First-principles data

Q: What does a hydrogen-like model (on r2SCAN+rVV10's band mass) give for Si on Ga's site in Ga4SnSb2Te (I-42m) (remark: a hydrogen-like estimate)?
A: The HSE06-calculated depth ΔE of the deepest defect level from the closer of E_c and E_v is 0.00 eV and the HSE06 silicon donor ionization energy is 0.00 eV.

Q: What does a hydrogen-like model (on r2SCAN+rVV10's band mass) give for a Hf-for-Ga substitution in Ga7As3O18 (P2/m, #10) (remark: a hydrogen-like estimate)?
A: The HSE06-calculated depth ΔE of the deepest defect level from the closer of E_c and E_v is 0.03 eV and the HSE06 hafnium donor ionization energy is 0.03 eV.

Q: What does a hydrogen-like model (on r2SCAN's band mass) give for a F-for-O substitution in ordered Ba0.8Sr0.2O (I4/m, #87) (remark: a hydrogen-like estimate)?
A: The HSE06-calculated depth ΔE of the deepest defect level from the closer of E_c and E_v is 0.00 eV and the HSE06 donor transition level of the dopant below the conduction-band minimum is 0.00 eV.

Task: estimate the a hydrogen-like model (on r2SCAN+rVV10's band mass) result for a Br-for-S substitution in LuAcS3 (Cmcm, #63) (remark: a hydrogen-like estimate).
Answer: HSE06-calculated depth ΔE of the deepest defect level from the closer of E_c and E_v 0.02 eV and HSE06 bromine donor ionization energy 0.02 eV

Q: What does a hydrogen-like model (on r2SCAN's band mass) give for Te on N's site in ZnGeN2 (Pca21) (remark: a hydrogen-like estimate)?
A: The HSE06-calculated depth ΔE of the deepest defect level from the closer of E_c and E_v is 0.03 eV and the HSE06 tellurium donor ionization energy is 0.03 eV.

Q: What does a hydrogen-like model (on r2SCAN's band mass) give for P on Ge's site in BeCdGe2As4 (I-4) (remark: a hydrogen-like estimate)?
A: The HSE06-calculated depth ΔE of the deepest defect level from the closer of E_c and E_v is 0.01 eV and the HSE06 phosphorus donor ionization energy is 0.01 eV.

Task: estimate the a hydrogen-like model (on r2SCAN's band mass) result for an Al-for-Mg substitution in ordered Mg0.5Zn0.5SiP2 (I-4, #82) (remark: a hydrogen-like estimate).
Answer: HSE06-calculated depth ΔE of the deepest defect level from the closer of E_c and E_v 0.04 eV and HSE06 aluminum donor ionization energy 0.04 eV

Q: What does the study of a defect in HSE06 (on r2SCAN's structures) give for a F-for-O substitution in HoMoO4Cl (C2/m, #12) (remark: 4f levels left out)?
A: The HSE06-calculated depth ΔE of the deepest defect level from the closer of E_c and E_v is 1.31 eV and the HSE06 donor transition level of the dopant below the conduction-band minimum is 1.31 eV.

Task: estimate the the study of a defect in HSE06 (with r2SCAN's lattice and size correction) result for a Hf-for-Al substitution in ZnAlAsS (R3m, #160).
Answer: HSE06-calculated depth ΔE of the deepest defect level from the closer of E_c and E_v 0.24 eV and HSE06 hafnium donor ionization energy 0.24 eV

Q: What does the study of a defect in HSE06 (with r2SCAN's lattice and size correction) give for a Ba-for-Rb substitution in Cs2Rb3Sr2Ta2O8F3 (C2, #5)?
A: The HSE06-calculated depth ΔE of the deepest defect level from the closer of E_c and E_v is 0.40 eV and the HSE06 donor transition level of the dopant below the conduction-band minimum is 0.40 eV.